First-principles data

[r²SCAN+D3(BJ)] HfSrSi2O7 in Cmcm, no. 63: ΔH_f = -3.33 eV atom⁻¹